Calculated properties

formula, symmetry, system, theory, remark, energy of formation [eV]
TaNb2Mn3, P4/mmm, "neutral Mn vacancy (next to 4 Nb and 4 Ta), 24-atom cell, from the pure elements", PET-OMat-S (machine-learned potential), -, 2.0
YNi2Zn3, P6/mmm, "neutral Y-on-Ni antisite, 36-atom cell, from the pure elements", DFT-PBEsol, -, 1.9
Rb2NiBr4Cl2, I4/mmm, "neutral Rb vacancy, 36-atom cell, from the pure elements", MACE-MPA-0 (machine-learned potential), -, 4.3
tetragonal TiTaNbRu₃, "P4mm, tetragonal", "neutral point defect Ta_Ti, 24-atom cell, from the pure elements", DFT-HSE06, doubtful: it includes the strain energy of another functional's geometry, 0.8
MgCdIn4O8, R3m, "neutral In vacancy (4-fold site), 28-atom cell, from the pure elements", PET-OMat-S (machine-learned potential), -, 7.3
monoclinic Y₃Cu₄Si₂, "C2/m, monoclinic", "neutral point defect V_Y (site 1 of 2), 27-atom cell, from the pure elements", DFT-HSE06, doubtful: it includes the strain energy of another functional's geometry, 4.1
cubic Ca₆ZrSe₈, "Fm-3m, cubic", "neutral point defect V_Se (5-fold site), 30-atom cell, from the pure elements", r²SCAN+D3(BJ), doubtful: it includes the strain energy of another functional's geometry, 5.0
tetragonal BaPtAl₆, "P4/mmm, tetragonal", "neutral point defect V_Al (9-fold site), 32-atom cell, from the pure elements", DFT-r2SCAN, -, 2.1
cubic Ti₂FeIr, "Fm-3m, cubic", "neutral point defect V_Ir, 32-atom cell, from the pure elements", r²SCAN+rVV10, doubtful: it includes the strain energy of another functional's geometry, 3.6
orthorhombic BaLa₂O₄, "Cmcm, orthorhombic", "neutral point defect Baᵢ, 28-atom cell, from the pure elements", PET-OMat-S (machine-learned potential), -, 5.4
cubic Co₂PtTe₄, "Fd-3m, cubic", "neutral point defect Teᵢ, 28-atom cell, from the pure elements", DFT-r2SCAN, -, 3.2
rhombohedral Sc₂BiTe, "R3m, rhombohedral", "neutral point defect Bi_Sc (site 2 of 2), 28-atom cell, from the pure elements", DFT-PBEsol, -, 3.0
trigonal Mg₆Ag₂Ga, "P-3m1, trigonal", "neutral point defect V_Ag, 36-atom cell, from the pure elements", DFT-HSE06, doubtful: it includes the strain energy of another functional's geometry, 0.9
hexagonal CaPt₂, "P6₃/mmc, hexagonal", "neutral point defect V_Pt (site 1 of 2), 36-atom cell, Pt-rich", DFT-PBEsol, -, 1.6
WInO4, Cmmm, "neutral In-on-W antisite, 24-atom cell, from the pure elements", DFT-PBEsol, -, 0.9
trigonal MgPb₃Sn₂Se₆, "P3m1, trigonal", "neutral point defect Pb_Se (site 6 of 6), 36-atom cell, from the pure elements", MS1, doubtful: it includes the strain energy of another functional's geometry, 3.2
tetragonal Sc₄GeSe₃, "I4/mmm, tetragonal", "neutral point defect V_Se (site 1 of 2), 32-atom cell, from the pure elements", DFT-r2SCAN, -, 4.2
tetragonal Hf₃Zr₂C₅, "I4/mmm, tetragonal", "neutral point defect Hᵢ, 50-atom cell, from the pure elements", r²SCAN+rVV10, doubtful: it includes the strain energy of another functional's geometry, 0.7
orthorhombic Ag₂SnGeTe₄, "Fmm2, orthorhombic", "neutral point defect Ag_Ge, 32-atom cell, from the pure elements", DFT-HSE06, doubtful: it includes the strain energy of another functional's geometry, 0.4
In2Ga2PAs3, Fmm2, "neutral Ga vacancy, 32-atom cell, from the pure elements", MACE-MPA-0 (machine-learned potential), -, 2.4
rhombohedral Sc₂Ge₂Te₅, "R3m, rhombohedral", "neutral point defect Geᵢ, 36-atom cell, from the pure elements", r²SCAN+rVV10, -, 1.3
orthorhombic Nb₁₂Al₃Sn, "Pmmm, orthorhombic", "neutral point defect V_Nb (site 3 of 5), 32-atom cell, from the pure elements", r²SCAN+SOC, doubtful: it includes the strain energy of another functional's geometry, 2.5
orthorhombic PtPd₁₄Bi, "Amm2, orthorhombic", "neutral point defect Pt_Pd (site 7 of 7), 32-atom cell, from the pure elements", r²SCAN+rVV10+SOC, doubtful: it includes the strain energy of another functional's geometry, 0.0
SnSi2, P2/m, "neutral Si vacancy (site 1 of 4), 24-atom cell, Sn-rich", MS-PBEl, doubtful: it includes the strain energy of another functional's geometry, 1.8